Simulation summary

Crystal	Space group	Theory	Volume per atom [Å3/atom]
Ag2Mg4Ga2Se3S5	P1	PET-MAD-S 1.6 (machine-learned potential)	23.4